Simulation summary

* Zn2In2N2SO (#6): DFT (PBEsol) average distance from the In site to its 3 nearest neighbors 2.138 Å